{"formula": "YRhInGa₄", "sg": "P4/mmm, No. 123", "case": "neutral In on the Rh site, 28-atom cell", "xc": "r2SCAN", "density of states within about 0.4 eV of the Fermi level [states/eV per atom]": 0.333}
{"formula": "(110) V₂NbTa₂C₅ surface", "sg": "I4/mmm, No. 139", "case": "6.5 Å film", "xc": "r²SCAN+SOC", "work function [eV]": 3.67}
{"formula": "MoPt₆Pd", "sg": "P4/mmm, No. 123", "case": "neutral Mo monovacancy, 32-atom cell", "xc": "PBEsol", "density of states within about 0.4 eV of the Fermi level [states/eV per atom]": 1.052}
{"formula": "In₅Te₂SeS₂", "sg": "C2/m, No. 12", "xc": "r2SCAN", "density of states within about 0.4 eV of the Fermi level [states/eV per atom]": 0.383}
{"formula": "TiCrGa₆", "sg": "P4/mmm, No. 123", "xc": "r2SCAN", "density of states within about 0.4 eV of the Fermi level [states/eV per atom]": 0.312, "spin polarisation near the Fermi level [%]": -15.58, "largest spin moment on one atom [μB]": 2.906}
{"formula": "Ti4RuNi3Si4", "sg": "Pm", "case": "Bi substituting for Si (site 4 of 4), 1 in 8", "xc": "HSE06", "density of states within about 0.4 eV of the Fermi level [states/eV per atom]": 0.426}
{"formula": "(001) Ta₂W surface", "sg": "I4/mmm, No. 139", "case": "4.9 Å film", "xc": "HSE06", "remark": "doubtful", "density of states within about 0.2 eV of the Fermi level [states/eV per atom]": 0.576}
{"formula": "fluorite-type AuIn₂", "case": "Li at the Au position, 1 in 8", "xc": "HSE06", "density of states within about 0.4 eV of the Fermi level [states/eV per atom]": 0.282}
{"formula": "(110) Fe₂CoGe surface", "sg": "F4̄3m, No. 216", "case": "8.0 Å film", "xc": "r²SCAN+rVV10", "work function [eV]": 4.70}
{"formula": "(100) BaIrSnGe surface", "sg": "P4/nmm, No. 129", "case": "4.2 Å film", "xc": "PBEsol", "remark": "doubtful", "density of states within about 0.2 eV of the Fermi level [states/eV per atom]": 0.480}
{"formula": "Si₃As₄", "sg": "P4̄3m, No. 215", "case": "P at the As position, 1 in 16", "xc": "r2SCAN", "substitution energy [eV]": -0.11}
{"formula": "(010) La₅FeAg₂ surface", "sg": "Pbam, No. 55", "case": "18.3 Å film", "xc": "AM05", "density of states within about 0.2 eV of the Fermi level [states/eV per atom]": 1.098}
{"formula": "manganese disulfide (MnS₂)", "sg": "R3̄m, No. 166", "case": "isolated sheet, 1 layer", "xc": "HSE06", "largest spin moment on one atom [μB]": 3.335}
{"formula": "RuCu", "case": "film, in (112̄0) orientation,, about 8 Å thick", "xc": "r2SCAN", "work function [eV]": 4.49}
{"formula": "Sr4Mg5La", "sg": "P4/mmm", "xc": "r2SCAN", "calculated band gap [eV]": 0.00}
{"formula": "Nb14RuPt", "sg": "Cmmm", "xc": "r2SCAN", "lattice constant a [Å]": 6.554, "lattice constant b [Å]": 9.310, "lattice constant c [Å]": 9.153}
{"formula": "Sr₂Ir₄SnSb₃", "sg": "C222, No. 21", "xc": "r²SCAN+D3(BJ)", "density of states within about 0.4 eV of the Fermi level [states/eV per atom]": 0.514}
{"formula": "BaHfAs2", "sg": "P63/mmc", "case": "(11-20) surface, 8.0 Å film", "xc": "HSE06", "ionization energy [eV]": 3.54}
{"formula": "Ti₃Co₂Cu", "sg": "P3̄m1, No. 164", "xc": "PBEsol", "formation energy [eV/atom]": -0.29}
{"formula": "Y₂CF₂", "case": "film, in (112̄0) orientation,, about 7 Å thick (on the ordered crystal's own axes), with Lu for the outermost Y", "xc": "HSE06", "electron affinity [eV]": 1.75}
{"formula": "Ba₂Pd₄SbS₇", "sg": "P1, No. 1", "case": "middle pair", "xc": "r²SCAN+D3(BJ)-ATM", "remark": "doubtful: the reference from which the result counts may be unsound", "interaction energy of the pair (negative for attraction) [eV]": -0.616}
{"formula": "(101̄1) RhPt₃Pd₃ surface", "sg": "R3̄, No. 148", "case": "11.4 Å film", "xc": "SevenNet-0 (machine-learned potential)", "surface energy [J/m2]": 1.75}
{"formula": "Pd3NiSe8", "sg": "C2/m", "xc": "MACE-MPA-0 (machine-learned potential)", "remark": "doubtful: it includes the strain energy of another functional's geometry", "formation energy [eV/atom]": -0.26}
{"formula": "MgPdGa", "sg": "Pnma", "case": "(100) surface, 8.7 Å film", "xc": "r2SCAN", "surface energy [J/m2]": 1.16}
{"formula": "TiV₂WN₂", "sg": "Imm2, No. 44", "xc": "PBEsol", "volume [Å³/atom]": 11.2}
{"formula": "FrLiZnPo₂", "sg": "I4̄m2, No. 119", "xc": "PBEsol", "lowest optical phonon at the zone centre (negative if imaginary) [cm⁻¹]": 43.78}
{"formula": "Ca₆SeTeS₄", "sg": "C2, No. 5", "xc": "PBEsol", "formation energy [eV/atom]": -2.05}
{"formula": "(101̄0) SrLa₂ surface", "sg": "P3̄m1, No. 164", "case": "6.6 Å film", "xc": "HSE06", "density of states within about 0.2 eV of the Fermi level [states/eV per atom]": 1.008}
{"formula": "NiAs-type aluminum arsenide", "case": "Ge at the Al position, 1 in 24", "xc": "HSE06", "density of states within about 0.4 eV of the Fermi level [states/eV per atom]": 0.166}
{"formula": "HfO2", "sg": "Pmn21", "case": "(010) surface, 10.2 Å film", "experiment": "HfO2 (phase not stated): electron affinity = 2.7 eV", "xc": "r²SCAN-L", "electron affinity [eV]": 3.83}
{"formula": "(100) Cd₂HgSe₂Te surface", "sg": "Imm2, No. 44", "case": "11.0 Å film", "xc": "PBEsol", "surface energy [J/m2]": 0.26}
{"formula": "Nb5Sn", "sg": "C2/m", "case": "Sb substituting for Sn, 1 in 4", "xc": "r2SCAN", "lattice constant a [Å]": 4.605, "lattice constant b [Å]": 13.81, "lattice constant c [Å]": 3.493, "mean distance from the doped site to its 14 nearest neighbours [Å]": 3.088, "change in volume per atom [%]": -0.015}